DFT results

crystal & symmetry & system & theory & remark & result \\
\hline
ordered Hf$_{0.5}$Zr$_{2.5}$AlN & Amm2 & - & PBEsol & - & formation energy per atom -1.06 eV/atom \\
NbSnS3Se & P3m1 & N substituting for S (site 6 of 6), 1 in 18 & r²SCAN+D3(BJ)+SOC & - & ΔE$_{sub}$ 1.07 eV \\
AlGaS$_3$ & Cc & - & PBEsol & - & atomic volume 23.9 Å^3/atom \\
Mo2W3Al & Cm & - & r2SCAN & - & near-Fermi-level density of states (DOS, window half-width ≈ 0.4 eV) 0.511 states/eV per atom; VRH shear modulus G 125.3 GPa; Hill-averaged Young's modulus 323.2 GPa; formation energy referenced to the C2/m phases of Mo$_5$Al and W$_5$Al -14.32 meV per atom; Poisson's ratio (Hill) 0.290; v$_L$ (polycrystal) 5.569 km s⁻¹ \\
Hf$_2$MnRh & P4/mmm & (110) surface plane, 11.2 Å thick film & r2SCAN & doubtful & work function Φ 4.16 eV \\
Ni$_3$Cu$_4$ & C2/m & (100) surface plane, 5.4 Å thick film & MEAM (force field) & - & surface formation energy 1.66 J/m² \\
Hf3TiIn & Cmcm & - & TM & - & near-Fermi-level density of states (DOS, window half-width ≈ 0.4 eV) 1.002 states/eV per atom \\
Zr3Ir2RhAl3 & P31m & neutral Al-on-Ir antisite, 27-atom cell & r2SCAN & - & mean outward displacement of first-shell atoms from the defect site 0.050 Å; max. displacement of host atoms 0.109 Å \\
RbNa$_2$Bi & Fm$\bar{3}$m & (110) surface plane, 16.9 Å thick film & HISS & - & IP 3.00 eV \\
Mg$_4$YCu$_2$ & R$\bar{3}$m & neutral C interstitial (C$_{i}$), 28-atom simulation cell, with respect to the elemental phases & PET-MAD-S 1.6 (machine-learned potential) & - & E$_{form}$ 0.59 eV \\
Y$_2$Pt$_3$PdGa$_4$ & C222 & Al-for-Ga substitution (Al$_{Ga}$) (site 2 of 3), 1-in-12 replacement & HSE06 & - & ΔE$_{sub}$ -0.39 eV \\
La$_2$Zn$_3$Ga$_2$ & C2/m & - & HSE12 & - & near-Fermi-level density of states (DOS, window half-width ≈ 0.4 eV) 0.419 states/eV per atom \\
Mg7In2 & P-31m & (11-20) surface, 5.5 Å film & r2SCAN & doubtful: the cells may differ in a second way, such as a distortion that only some of them made, so their differences needn't come from the stated change & work function Φ 3.84 eV \\
ordered Zr$_{0.5}$Ti$_{0.5}$Fe & P4/mmm & neutral Ti vacancy (V$_{Ti}$), simulation box of 32 atoms & r2SCAN & - & max. displacement of host atoms 0.176 Å \\
Ca$_2$AlGeP & P2$_1$/m & - & PET-OMat-S+D3(BJ) (machine-learned potential) & - & VRH shear modulus G 28.13 GPa; Hill-averaged Young's modulus 71.74 GPa; Poisson's ratio (Hill) 0.275 \\
cubic perovskite strontium ferrate(IV) & - & Ru-for-Fe substitution (Ru$_{Fe}$), 1-in-7 replacement & r²SCAN+rVV10 & doubtful: it includes the strain energy of another functional's geometry & ΔE$_{sub}$ 1.05 eV \\
Y$_2$V$_2$O$_7$ & C2/m & - & HISS & doubtful: the run may have ended in a false, metastable or unconverged electronic or spin state & maximum local spin moment 0.911 μ_B \\
LaPdGa$_2$Si & Imm2 & (010) surface plane, 12.6 Å thick film & r2SCAN & - & average nearest-neighbor distance 2.623 Å; film thickness t from the outermost nuclear positions 11.24 Å; shortest interatomic distance 2.419 Å \\
Au$_4$Si & I$\bar{4}$2m & (110) surface plane, 4.0 Å thick film & r2SCAN & doubtful & work function Φ 4.65 eV \\
CeMn4Cu3O12 & Im-3 & - & PBEsol & - & cell parameter a 7.210 Å \\
CrMnIrSi & F$\bar{4}$3m & Ni-for-Si substitution (Ni$_{Si}$), 1-in-8 replacement & r²SCAN+rVV10 & - & near-Fermi-level density of states (DOS, window half-width ≈ 0.4 eV) 0.359 states/eV per atom; spin polarization near E$_F$ 76.08 %; M$_{tot}$ per cell 60 μ_B; maximum local spin moment 3.879 μ_B \\
Mn$_2$Fe$_4$GeGa & Amm2 & - & PBEsol+DMFT & - & computed band gap 0.00 eV \\
Na$_2$HgF$_4$ & C2/m & - & HSE06 & - & shortest interatomic distance 2.148 Å \\
CaLaRh$_4$In$_2$ & P$\bar{6}$m2 & neutral La-on-In antisite (La$_{In}$), simulation box of 32 atoms & HSE06 & - & near-Fermi-level density of states (DOS, window half-width ≈ 0.4 eV) 0.416 states/eV per atom \\
FeCoPt & I4mm & (110) surface, 3.8 Å film & PBEsol+SOC & - & computed band gap 0.00 eV \\
B$_8$P$_6$SbAs & Amm2 & - & HSE06 & - & crystal density 3.909 g/cm3; average nearest-neighbor distance 1.974 Å; cell parameter a 6.559 Å; unit cell dimension b 6.558 Å; unit-cell parameter c 9.263 Å; avg. distance from As to its 4 NNs 2.071 Å \\
Ti$_4$Fe$_2$As$_3$ & Amm2 & - & v2-sregTM & - & computed band gap 0.00 eV \\
Sn2SSe3 & P-1 & sheet, 2 layers & HSE06+D3 & - & CBM depth below vacuum 5.15 eV \\
PdAu2In & I-4m2 & - & PET-OMAD-S (machine-learned potential) & - & atomic volume 17.0 Å^3/atom \\
LaZrTe$_3$ & C2/m & - & PET-MAD-S 1.6 (machine-learned potential) & - & VRH shear modulus G 28.42 GPa; Hill-averaged Young's modulus 71.12 GPa; Poisson's ratio (Hill) 0.251; v$_L$ (polycrystal) 3.653 km s⁻¹; speed of sound (shear waves, polycrystal) 2.106 km s⁻¹; Debye temperature from elastic constants 219.8 K \\
TlO$_3$Cl & R3m & neutral Cl-on-Tl antisite (Cl$_{Tl}$), simulation box of 35 atoms & r2SCAN & - & M$_{tot}$ per cell 2 μ_B \\
Pb2CdSeTe2 & C2/m & (110) surface, 4.2 Å film & WC & - & computed band gap 1.49 eV \\